DFT results

triclinic PaBi3Sr4O12 (P-1, no. 2) by r2SCAN meta-GGA → bulk modulus 120 GPa